(10$\bar{1}$2) Ru GB with O solute occupying the substitutional site with less free volume | r2SCAN (VASP, on a learned potential's structure, cutoff ev: 450, mesh ang: 32, semicore: True) | segregation energy normalised per defect: -1.93 eV | GB energy: -0.78 J m-2
Ru(10$\bar{1}$1) GB with C_i at site 1 | LDA (Quantum ESPRESSO, on a learned potential's structure, mesh ang: 32) | segregation energy normalised per defect: -0.62 eV | GB energy: -0.12 J m-2